Calculated properties

Compound; System; Functional; Remark; Result
CH₂N(CH₂)NH₂* dissociation into CH₂NCH₂* and NH₂* on Ir(111); -; r²SCAN+rVV10//rev-vdW-DF2; the same calculation in rev-vdW-DF2 missed its lab check; intrinsic activation energy of the surface step, from the adsorbed reactant 1.32 eV
the reaction MoOCl* → MoO* + Cl* on Si-terminated tetragonal MoSi2(112); -; rev-vdW-DF2; this method missed its lab check; intrinsic activation energy of the surface step, from the adsorbed reactant 0.74 eV
dissociation of SiIOC(CH₃)(CHC(CH₃)(O))* into SiOC(CH₃)(CHC(CH₃)(O))* and I* on Ru/Si-terminated RuSi(110) (CsCl structure); -; RPBE//rev-vdW-DF2; -; intrinsic activation energy of the surface step, from the adsorbed reactant 0.76 eV
CH₂CCHCCH_ads → CHCCHCCH_ads + H_ads on aluminum-terminated RuAl(100); -; r²SCAN+rVV10//rev-vdW-DF2; the same calculation in rev-vdW-DF2 missed its lab check; "intrinsic activation energy of the surface step, from the adsorbed reactant 1.21 eV; TS energy vs. gas-phase reactant -2.05 eV"
elementary step OSiO* + * → SiO* + O* on θ-CuAl₂(001) with Al termination; -; RPBE//rev-vdW-DF2; the surface itself rearranges; intrinsic activation energy of the surface step, from the adsorbed reactant 0.61 eV
C₂H₆(ads) → 2 CH₃(ads) on Al₃Ti(110) with Al termination; -; optB88-vdW//rev-vdW-DF2; the same calculation in rev-vdW-DF2 missed its lab check; "intrinsic activation energy of the surface step, from the adsorbed reactant 2.67 eV; TS energy vs. gas-phase reactant 2.42 eV"
the reaction CHCCHCHCC* → CHCCH* + CHCC* on Si-terminated PtSi(011) (axes b < a < c); -; RPBE//rev-vdW-DF2; -; intrinsic activation energy of the surface step, from the adsorbed reactant 2.63 eV
reaction O2* → 2 O* on Ru(0001) precovered with 1.3 dmbd per nm²; 1.59 nm² cell, dmbd: 2,3-dimethylbutadiene; r²SCAN+rVV10//rev-vdW-DF2; "the same calculation in rev-vdW-DF2 missed its lab check on clean surfaces' barriers; an adsorbed state may be short-lived"; intrinsic activation energy of the surface step, from the adsorbed reactant 0.07 eV
surface reaction CCN* → C2* + N* on the Ni-terminated δ-Ni₂Si(100) surface (axes b < a < c); -; optB88-vdW//rev-vdW-DF2; the same calculation in rev-vdW-DF2 missed its lab check; intrinsic activation energy of the surface step, from the adsorbed reactant 1.85 eV
dissociation of adsorbed HN(CH₃)₂ into adsorbed N(CH₃)₂ and H on Rh(111); -; optB88-vdW//rev-vdW-DF2; the same calculation in rev-vdW-DF2 missed its lab check; "intrinsic activation energy of the surface step, from the adsorbed reactant 1.27 eV; TS energy vs. gas-phase reactant -0.17 eV"
step with initial state cyclo[CH(O)CHCHCHCH]* and final state CHCHCHCH(CH)O* on Mo (111); -; rev-vdW-DF2; this method missed its lab check; intrinsic activation energy of the surface step, from the adsorbed reactant 0.95 eV
CH₃N(CH₂)CH₂* → CH₃NCH₂* + CH₂* on Al/Sc-terminated Al₃Sc(111); -; rev-vdW-DF2; this method missed its lab check; intrinsic activation energy of the surface step, from the adsorbed reactant 1.21 eV
loss of one F atom from adsorbed Al(CH₃)₂ClF to the Al/Ir-terminated IrAl(110) surface, leaving Al(CH₃)₂Cl* and F*; -; r²SCAN+rVV10//rev-vdW-DF2; the same calculation in rev-vdW-DF2 missed its lab check; intrinsic activation energy of the surface step, from the adsorbed reactant 1.10 eV
the reaction CH2OH* → CH2* + OH* on Cu(111); -; rev-vdW-DF2; this method missed its lab check; intrinsic activation energy of the surface step, from the adsorbed reactant 0.97 eV
reaction cyclo[CH(SiCl3)CHCHCHCH]* → (Cp)* + SiCl3* on Ni/Si-terminated NiSi(010) (axes b < a < c); -; rev-vdW-DF2; this method missed its lab check; "intrinsic activation energy of the surface step, from the adsorbed reactant 1.77 eV; TS energy vs. gas-phase reactant -0.52 eV"
the reaction SiBr3CH3* → SiBr2CH3* + Br* on Si-terminated C54-TiSi2(111); -; r²SCAN+rVV10//rev-vdW-DF2; the same calculation in rev-vdW-DF2 missed its lab check; "intrinsic activation energy of the surface step, from the adsorbed reactant 0.60 eV; TS energy vs. gas-phase reactant 0.12 eV"
the reaction cyclo[CCHCHCHCH]* → CHCHCHCHC* on Al/Ni-terminated NiAl(110); -; r²SCAN+rVV10//rev-vdW-DF2; the same calculation in rev-vdW-DF2 missed its lab check; intrinsic activation energy of the surface step, from the adsorbed reactant 1.16 eV
the reaction SiF3* → SiF2* + F* on Si-terminated Mo3Si(110); -; optB88-vdW//rev-vdW-DF2; the same calculation in rev-vdW-DF2 missed its lab check; intrinsic activation energy of the surface step, from the adsorbed reactant 0.48 eV
decomposition of B2* to 2 B* on Si-terminated NbSi₂(10-12); -; RPBE//rev-vdW-DF2; "the surface itself rearranges; a lower path, on which other bonds change too, may exist"; intrinsic activation energy of the surface step, from the adsorbed reactant 0.91 eV
the reaction ring-C6* → chain-C6* on Si-terminated tetragonal WSi2(112); chain-C6: a chain of bare carbon atoms, ring-C6: a ring of bare carbon atoms; optB88-vdW//rev-vdW-DF2; "the same calculation in rev-vdW-DF2 missed its lab check; the surface itself rearranges; a pose that displaces a surface atom is lower"; intrinsic activation energy of the surface step, from the adsorbed reactant 1.15 eV
dissociation of adsorbed CpH into adsorbed Cp and H on the Si-terminated CoSi₂(111) surface; -; RPBE//rev-vdW-DF2; the reactant is unbound in this method, so this means little; intrinsic activation energy of the surface step, from the adsorbed reactant 0.71 eV
the reaction cyclo[CH(SiCl3)CHCHCHCH]* → (Cp)* + SiCl3* on Si-terminated TaSi2(10-12); -; r²SCAN+rVV10//rev-vdW-DF2; the same calculation in rev-vdW-DF2 missed its lab check; "intrinsic activation energy of the surface step, from the adsorbed reactant 1.77 eV; TS energy vs. gas-phase reactant 0.29 eV"
reaction Mo((CH3)3CNH)((CH3)3CN)(NH2)* → Mo((CH3)3CN)(NH2)* + (CH3)3CNH* on Mo/N-terminated β-Mo2N(001); -; rev-vdW-DF2; "this method missed its lab check; the program warned about an electronic state"; intrinsic activation energy of the surface step, from the adsorbed reactant 0.64 eV
AlHCl₂_ads → AlHCl_ads + Cl_ads on aluminum-terminated Al₃Ta(110); -; r²SCAN+rVV10//rev-vdW-DF2; "the same calculation in rev-vdW-DF2 missed its lab check; the top lies below the separated reactants or products"; "intrinsic activation energy of the surface step, from the adsorbed reactant 0.60 eV; TS energy vs. gas-phase reactant -1.78 eV"
the reaction Co(C2H5)Cl* → CoCl* + C2H5* on Al/Co-terminated CoAl(110); -; RPBE//rev-vdW-DF2; the program warned about an electronic state; intrinsic activation energy of the surface step, from the adsorbed reactant 0.24 eV
surface reaction Si₃H₈(a) → SiH₃SiH₂(a) + SiH₃(a) on ZrSi₂(021) terminated by Si (cell with c < a < b); -; RPBE//rev-vdW-DF2; "a pose with a barely broken bond is lower; the saddle is mainly another motion than the bond's breaking; the reactant is unbound in this method, so this means little"; intrinsic activation energy of the surface step, from the adsorbed reactant 0.23 eV
NH₂NH* decomposition to NH₂* and NH* over the N-terminated (10-11) facet of epsilon-TaN; -; RPBE//rev-vdW-DF2; -; intrinsic activation energy of the surface step, from the adsorbed reactant 0.20 eV
the reaction Al(CH3CH(CH2)CH3)Cl* → Al(CH3CH(CH2)CH3)* + Cl* on Al/Rh-terminated RhAl(110); -; rev-vdW-DF2; this method missed its lab check; intrinsic activation energy of the surface step, from the adsorbed reactant 0.12 eV
surface reaction SiH₃OCH(CH₂N(CH₃)₂)(CH₃)(ads) → dmap(ads) + SiH₃(ads) on NiSi₂(111) (Si termination); dmap: 1-dimethylamino-2-propoxide; r²SCAN+rVV10//rev-vdW-DF2; "the same calculation in rev-vdW-DF2 missed its lab check; it probably has a faster way to split"; "intrinsic activation energy of the surface step, from the adsorbed reactant 0.47 eV; TS energy vs. gas-phase reactant -0.53 eV"
H loss from cyclo[CH₂CH₂CH₂CH₂CH₂CH]* to the surface, giving cyclo[CH₂CH₂CH₂CH₂CHCH]* + H*, on N/Ti-terminated TiN(100); -; RPBE//rev-vdW-DF2; -; intrinsic activation energy of the surface step, from the adsorbed reactant 1.25 eV
reaction CO* → C* + O* on Si-terminated MnP-type RhSi(011) (axes b < a < c); -; optB88-vdW//rev-vdW-DF2; "the same calculation in rev-vdW-DF2 missed its lab check; a much lower path may exist"; "intrinsic activation energy of the surface step, from the adsorbed reactant 2.41 eV; TS energy vs. gas-phase reactant 1.18 eV"
the reaction CH3CCH2* → CH3CCH* + H* on W(110); -; RPBE//rev-vdW-DF2; the saddle is mainly another motion than the bond's breaking; intrinsic activation energy of the surface step, from the adsorbed reactant 0.02 eV